compound & symmetry & case & method & result \\
\hline
CaB4O7 & Pmn21 & Cd substituting for B (site 2 of 2), 1 in 16 & HSE & computed maximum gap around the Fermi energy 4.882 eV; computed gap between the highest occupied and lowest unoccupied levels 1.969 eV; total magnetic moment per cell 1 Bohr magnetons; maximum local spin moment 0.557 Bohr magnetons \\
Mg4STe3 & Pmm2 & - & r²SCAN & length of lattice vector a 4.428 Å; b 8.919 Å; c-axis lattice parameter 6.200 Å \\
Pd$_{3}$Au$_{2}$In$_{3}$ & P6$_{3}$/mcm & - & r²SCAN & length of lattice vector a 7.958 Å \\
Fe$_{3}$Pt$_{2}$Pd & - & (101)-oriented film, thickness ≈ 10 Å, indexed as {301} in the underlying tetragonal cell & LDA & DOS within ~0.2 eV of E$_{F}$ 0.932 states/eV per atom; spin polarization near E$_{F}$ -58.88 %; maximum local spin moment 2.929 Bohr magnetons \\